| Crystal | Symmetry | Theory | Total-energy difference E − E_Amm2 [meV per atom] |
|---|---|---|---|
| PbZrO3 | Pnma | MACE-MPA-0+D3(BJ) (machine-learned potential) | -9.99 |